{"formula": "InAl5GaP4Sb3", "sg": "Cm, No. 8", "xc": "DFT-r2SCAN", "orientationally averaged effective hole mass (harmonic average) [m₀]": 0.336, "ω_max(Γ) of the simulation cell [1/cm]": 426.2, "energy of mixing ΔE_mix (reference states: InGa6P4Sb3 and InAl6P4Sb3, both in space group Cm) [meV atom⁻¹]": 6.936}
{"formula": "K2MoOF5", "sg": "I4mm, No. 107", "xc": "DFT-r2SCAN", "remark": "doubtful: two programs disagree under PBEsol", "orientationally averaged effective hole mass (harmonic average) [m₀]": 7.455}
{"formula": "NaCdI3", "sg": "C2/m", "xc": "r²SCAN+D3(BJ)", "remark": "doubtful", "orientationally averaged effective hole mass (harmonic average) [m₀]": 2.215}
{"formula": "LiCd2InTe4", "sg": "I-42m, No. 121", "xc": "DFT-PBEsol", "orientationally averaged effective hole mass (harmonic average) [m₀]": 0.253, "modulus of rigidity (Hill average) [GPa]": 12.12, "VRH Young's modulus [GPa]": 32.34, "C11 [GPa]": 41.73, "C12 [GPa]": 26.68, "C13 [GPa]": 27.81}
{"formula": "CdZrGeO5", "sg": "C2/c, No. 15", "xc": "DFT (LDA)", "orientationally averaged effective hole mass (harmonic average) [m₀]": 2.954}
{"formula": "CaS3", "sg": "P-421m", "xc": "optB88-vdW", "orientationally averaged effective hole mass (harmonic average) [m₀]": 1.254}
{"formula": "SrInAlTe2Se2", "sg": "Pnc2", "xc": "DFT-PBEsol", "orientationally averaged effective hole mass (harmonic average) [m₀]": 0.737, "modulus of rigidity (Hill average) [GPa]": 15.27, "VRH Young's modulus [GPa]": 38.52, "ω_max(Γ) of the simulation cell [1/cm]": 353.0, "energy of mixing ΔE_mix (reference states: SrInAlTe4 and SrInAlSe4, both in space group P4/nbm) [meV atom⁻¹]": 17.53, "Hill-averaged Poisson ratio": 0.261}
{"formula": "BaCa2Pb3S6", "sg": "C2/m, No. 12", "xc": "TASK", "orientationally averaged effective hole mass (harmonic average) [m₀]": 0.416}
{"formula": "Fr2SbIBr4", "sg": "I4mm, No. 107", "xc": "DFT-r2SCAN", "remark": "doubtful", "orientationally averaged effective hole mass (harmonic average) [m₀]": 2.647}
{"formula": "Cd5S3Te2", "sg": "Imm2, No. 44", "xc": "BEEF-vdW", "remark": "doubtful: the gap is so narrow that the bands may be inverted", "orientationally averaged effective hole mass (harmonic average) [m₀]": 0.467}
{"formula": "Cs5AgO2Te", "sg": "P4/mmm, No. 123", "xc": "DFT-r2SCAN", "remark": "doubtful", "orientationally averaged effective hole mass (harmonic average) [m₀]": 1.774}
{"formula": "NaLi4NBr2", "sg": "R-3m, No. 166", "xc": "DFT-PBEsol", "orientationally averaged effective hole mass (harmonic average) [m₀]": 1.034}
{"formula": "Zn6HfO8", "sg": "Fm-3m", "xc": "WC", "orientationally averaged effective hole mass (harmonic average) [m₀]": 0.875}
{"formula": "LiAgIn2SeS3", "sg": "P1, No. 1", "xc": "DFT-PBEsol", "orientationally averaged effective hole mass (harmonic average) [m₀]": 0.382, "modulus of rigidity (Hill average) [GPa]": 15.50, "VRH Young's modulus [GPa]": 41.86, "ω_max(Γ) of the simulation cell [1/cm]": 362.6, "energy of mixing ΔE_mix (reference states: LiAgIn2S4 and LiAgIn2Se4, both in space group I-4) [meV atom⁻¹]": 1.593, "Hill-averaged Poisson ratio": 0.350}
{"formula": "BaSr3Mg2AsP3", "sg": "Cm, No. 8", "xc": "DFT-r2SCAN", "orientationally averaged effective hole mass (harmonic average) [m₀]": 0.553, "ω_max(Γ) of the simulation cell [1/cm]": 316.0, "energy of mixing ΔE_mix (reference states: BaSr3Mg2As4 and BaSr3Mg2P4, both in space group Cm) [meV atom⁻¹]": 1.259}
{"formula": "Cs2TlInCl4", "sg": "P2/m, No. 10", "xc": "mTASK", "remark": "doubtful", "orientationally averaged effective hole mass (harmonic average) [m₀]": 2.157}